Computed values

[PET-MAD-S 1.6 (machine-learned potential)] Na2NiO2 (sodium nickel oxide) [Immm, no. 71], +2% uniaxial strain along [100]: lowest optical phonon at the zone centre (negative if imaginary) = 147.1 cm⁻¹
[revPBE] copper(II) telluride [P6_3/mmc, no. 194]: formation energy = 0.1 eV/atom; vs observed: CuTe (Pmmn): formation enthalpy = -6 kcal/mol, or -0.13 eV/atom (298 K)
[PBE] La2AgZnSb4 (lanthanum silver zinc antimonide) [P-4m2, no. 115], -3% biaxial strain in the (001) plane: volume = 26 Å³/atom
[MACE-MPA-0 (machine-learned potential)] Sr2HfTiO6 [Amm2], +2.4% uniaxial strain along [100]: volume = 14 Å³/atom
[PBEsol] cubic titanium monocarbide: density = 5.021 g/cm³, mean distance to the nearest neighbour = 2.147 Å, lattice constant a = 4.295 Å, mean distance from the Ti site to its 6 nearest neighbours = 2.147 Å; vs observed: density = 4.94 g/cm³ (fcc), a = 4.328 Å (face-centred cubic)
[PBEsol] thorium germanate [I4_1/a, no. 88], +0.75% biaxial strain in the (001) plane: mean electron effective mass = 0.56 m_e
[PBE] TiVSi4 (titanium vanadium silicide) [F222, no. 22], +2% biaxial strain in the (100) plane: computed band gap = 0.0 eV
[LDA] bixbyite aluminium oxide (remark: doubtful: it includes the strain energy of another functional's geometry): formation energy = -3.4 eV/atom; vs observed: Al2O3 (α, R-3c): formation enthalpy = -1675.7 kJ/mol